{"formula": "Zr2Pd2InAs (zirconium palladium indium arsenide)", "sg": "#122", "xc": "GGA-PBEsol", "remark": "without LO-TO splitting", "top zone-centre optical mode [cm^-1]": 228}
{"formula": "FeCl2", "case": "sheet, on the lattice of CuCl2", "xc": "GGA-PBEsol", "remark": "doubtful", "mean density of states in a window of roughly ±0.2 eV centred on E_F [states/eV per atom]": 0.998}
{"formula": "SrP3 (strontium phosphide)", "sg": "#12", "xc": "LDA", "R(589 nm) [%]": 38.96, "optical constant n at 589 nm": 4.042, "imaginary refractive index (589 nm)": 1.032, "optical constant n at 193 nm": 1.626, "imaginary refractive index (193 nm)": 2.382}
{"formula": "CuS2O7", "sg": "#2", "case": "at 9 GPa", "xc": "GGA-PBEsol", "remark": "doubtful: the cell isn't fully relaxed", "magnetic moment per atom [Bohr magnetons per atom]": 0.1}
{"formula": "InGa4AlP6 (indium gallium aluminum phosphide)", "sg": "#25", "xc": "r²SCAN", "absorption edge at α = 10 μm⁻¹ [eV]": 2.867, "R(589 nm) [%]": 30.21, "optical constant n at 589 nm": 3.440, "imaginary refractive index (589 nm)": 0.019, "optical constant n at 193 nm": 1.724, "imaginary refractive index (193 nm)": 2.981}
{"formula": "uranium borocarbide", "sg": "#63", "case": "+0.8% biaxial strain in the (001) plane", "xc": "r²SCAN", "cell volume per atom [A^3/atom]": 12}
{"formula": "intermetallic HfRuIn5", "sg": "#123", "xc": "PET-OMat-S (machine-learned potential)", "remark": "without LO-TO splitting", "top zone-centre optical mode [cm^-1]": 199}
{"formula": "BaHSeBr", "sg": "#186", "xc": "N12", "low-frequency dielectric constant": 9}
{"formula": "CsKGe2Sb2", "sg": "#156", "xc": "GGA-PBEsol", "lowest zone-center optical phonon frequency (negative if imaginary) [cm^-1]": 36.54, "absorption edge at α = 10 μm⁻¹ [eV]": 1.381, "R(589 nm) [%]": 42.12, "optical constant n at 589 nm": 4.230, "imaginary refractive index (589 nm)": 1.371, "optical constant n at 193 nm": 0.886}
{"formula": "ordered Sr0.8Ca0.2O", "sg": "#87", "xc": "MACE-MPA-0 (machine-learned potential)", "remark": "without LO-TO splitting", "top zone-centre optical mode [cm^-1]": 353}
{"formula": "intermetallic Cr3Ni", "sg": "#223", "case": "+0.5% biaxial strain in the (001) plane", "xc": "PET-OMat-S (machine-learned potential)", "strain-induced change in total energy [meV atom⁻¹]": 0.684, "average in-plane stress (tensile positive) [GPa]": 1.984}
{"formula": "intermetallic Au2Cu3", "sg": "#166", "case": "on the lattice of Au2Ag3", "xc": "SOGGA11", "mean density of states in a window of roughly ±0.2 eV centred on E_F [states/eV per atom]": 0.336}
{"formula": "intermetallic Sc5In3", "sg": "#193", "xc": "GGA-PBEsol", "cell volume per atom [A^3/atom]": 23}
{"formula": "LaYIn2O6", "sg": "P4/mmm", "xc": "r²SCAN", "E_form [eV/atom]": -2.4}
{"formula": "orthorhombic MnCoSi", "sg": "Pnma", "case": "+1% uniaxial strain along [010]", "xc": "PBEsol+DMFT", "max. long-lived d moment (PM state) [μB]": 2.960, "largest instantaneous d-shell moment m_inst [μB]": 3.246}
{"formula": "Sr3Ta2ZrO9 (strontium tantalum zirconium oxide)", "sg": "#164", "xc": "HSE", "remark": "without LO-TO splitting", "top zone-centre optical mode [cm^-1]": 758}
{"formula": "InBi4Se7", "sg": "P-3m1", "xc": "PET-MAD-S 1.6 (machine-learned potential)", "remark": "doubtful: it includes the strain energy of another functional's geometry", "E_form [eV/atom]": -0.5}
{"formula": "Fe2TlO3 (iron thallium oxide)", "sg": "#63", "xc": "GGA-PBEsol", "magnetic moment per atom [Bohr magnetons per atom]": 0.8}
{"formula": "Nb2MnIr2NiAl2", "sg": "P-4m2", "xc": "r²SCAN", "E_form [eV/atom]": -0.6}
{"formula": "Ba3HfTi2O9 (barium hafnium titanium oxide)", "sg": "#38", "xc": "r²SCAN", "electron effective mass [m0]": 0.97}
{"formula": "C12H4F4Cl2O2", "sg": "#2", "xc": "HSE06+D3(BJ)", "theoretical minimum direct band gap [eV]": 2.516}
{"formula": "intermetallic Ni7Pd2", "sg": "#189", "xc": "MGGAC", "mean density of states in a window of roughly ±0.2 eV centred on E_F [states/eV per atom]": 0.997, "spin polarization near the Fermi level [%]": -73.94, "maximum site-projected spin moment [μB]": 0.868}
{"formula": "ordered Mg0.5Cd0.5Te", "sg": "#31", "xc": "MN15", "remark": "doubtful: it includes the strain energy of another functional's geometry", "configurational energy (Pmc21 ordering taken as zero) [meV atom⁻¹]": -0.387}
{"formula": "LiAgC2 (lithium silver carbide)", "sg": "#187", "case": "-1.5% biaxial strain in the (0001) plane", "xc": "HSE12", "theoretical minimum direct band gap [eV]": 3.710, "direction-averaged hole mass m_h (harmonic mean) [m0]": 1.176}